formula & space group & functional & magnetic moment [μB per atom] \\
\hline
Al2GeO5 & Cmcm & r²SCAN & 0.00 \\